Calculated properties

amorphous Si$_3$N$_4$ with surface densities of 4.3 NH$_2$ and 4.3 NH per nm², reaction RuO4 → RuO4* (in which the surface's Si-N bond parts) at a full inhibitor layer of butylamine (bound by BuNH2 → C4H11N*; 1.7 per nm²), simulation cell cross-section 1.16 nm² by optB88-vdW//r²SCAN+rVV10 (remark: not checked against measurements; from a constrained structure, not a true saddle; its edge-sharing tetrahedra may be unusually reactive; one patch of a glass that a learned potential made; the adsorbed precursor is ionized, so this holds only at about one per cell; the slab has a lower form) → energy barrier with respect to the adsorbed state 4.32 eV
gaseous BrO2, name: bromine dioxide by CCSD(T)//ωB97X-D3(BJ) (remark: not checked against measurements) → VIE 10.54 eV, AIE 10.50 eV, EA_v 2.17 eV, EA_ad 2.49 eV, vertical detachment energy (VDE) of the anion 2.57 eV
(2×1)-reconstructed Si(100) surface with each dimer atom capped by a single H, band of the skeletal bend at Si bonded to C, two O and Si (mixed with the skeletal bend at CH2 bonded to two C; the lower in wavenumber of 2 such; one mode per cell) at the reacting site after the step Si-H* + Si(nPr)(OMe)3 → Si-Si(nPr)(OMe)2* + MeOH, supercell cross-section 1.2 nm² by PBEsol (remark: not checked against measurements; the product may have lower forms; less sure, as it couples to atoms that were held; rough, from few k-points) → absolute IR intensity A per cell (E ∥ surface, both directions summed) 2.1 km/mol
gaseous Ta(OH)3⁺, doublet, cation of: trihydroxotantalum by ωB97X-D3(BJ) → Ta–O interatomic distance (central atom to ligand) 1.828 Å, angle subtended at Ta by two O atoms 120 deg
rearranged fluorinated monoclinic ZrO$_2$($\bar{1}$11) with surface F, after 2-for-1 replacement of oxygen by fluorine (4.5 O replaced per nm²), 1.33 nm^2 surface supercell by r²SCAN+rVV10 (remark: a rebuilt layer, which a real surface needn't reach) → number of broken back bonds per cell 10
SiOC(CH$_3$)(CHC(CH$_3$)(O))(a) fragmentation to acac(a) + Si(a) on (111)-oriented rhodium, acac: acetylacetonate by rev-vdW-DF2 → r(O···Si) of the scissile bond in the transition structure 2.32 Å, ν‡ (magnitude of the imaginary frequency, fixed slab) 154 cm^-1, net Bader charge on the adsorbate in the activated complex 0.14 e, ZPE correction to E$_a$,fwd -0.03 eV
Σ19 (32-50)[0001] symmetric tilt grain boundary in hcp Ru by RPBE (remark: not checked against measurements; a lower structure may exist; the work of separation may be too high; may not be converged) → W$_{sep}$ 4.75 J/m²
initially bare AlN(10-10), after adsorbing 3.2 HBr per nm², 0.93 nm² cell by r²SCAN+rVV10 → shift of the vacuum level from the unmodified surface, relative to the potential deep in the slab 1.09 eV
amorphous In-Ga-Zn-O (In:Ga:Zn = 4:2:3), O atom (bonded to 2 In, 1 Ga and 1 Zn at 1.99 to 2.15 Å), pristine structure from quench run 4 by r²SCAN with semicore states (remark: such values missed their lab check; a learned potential made the glass) → ¹⁷O quadrupolar coupling constant C_Q -1.67 MHz
the gas-phase reaction HfCpCl3 → HfCl3 + Cp by CCSD(T)//PBE0-D3(BJ) (remark: not checked against measurements) → molar reaction enthalpy at 298 K 438.3 kJ mol⁻¹
neutral Ne atom interacting with a neutral Rb atom in vacuum, lowest-lying state found, measured from the free-atom dissociation limit by scalar-relativistic LDA (remark: not checked against measurements) → potential energy of interaction with the atoms 1.8 Å apart 3.238 eV, potential energy of interaction with the atoms 2 Å apart 1.374 eV, potential energy of interaction with the atoms 2.2 Å apart 0.550 eV, potential energy of interaction with the atoms 2.4 Å apart 0.203 eV, potential energy of interaction with the atoms 2.6 Å apart 0.063 eV, potential energy of interaction with the atoms 2.8 Å apart 0.010 eV
electron-induced dipolar dissociation of gaseous MoFCl$_3$ into Cl⁻ and MoFCl$_2$⁺ by B2GP-PLYP-D3(BJ)//ωB97X-D3(BJ) (remark: not checked against measurements) → E$_{th}$ (thermochemical, 0 K) 8.93 eV
CNH on the Si/Ti-terminated (0001) surface of Ti$_5$Si$_3$ by rev-vdW-DF2 (remark: the program warned about an electronic state) → shortest C-Ti distance (adsorbate C, surface Ti) 1.93 Å, shortest N-Ti distance (adsorbate N, surface Ti) 2.16 Å, length of the C–N bond in the adsorbed state 1.34 Å, length of the N–H bond in the adsorbed state 1.02 Å
4H-SiC in P63mc, P on C's site next to interstitial H, 4H polytype, charge 0, Cs symmetry by r2SCAN → defect bond length d_H-Si (shortest) 1.542 Å, net spin magnetic moment 0 Bohr magnetons
the gas-phase reaction Al(CH3)2Cl → Al(CH2)Cl + CH4 by r²SCAN-D4//PBE0-D3(BJ) (remark: not checked against measurements) → molar reaction enthalpy at 298 K 289.3 kJ mol⁻¹
α-cristobalite SiO2(101) with 4.9 Si-CH3 per nm², O atom (in O3; bonded to O, and to Si of the surface) of reacted O3 (turned into CH3O3 (with CH3 from the slab, on Si)), coverage 0.61 per nm² by r²SCAN on r²SCAN+rVV10 geometries (remark: other products may be lower) → net Bader charge of the oxygen atom in the ground state -0.82 e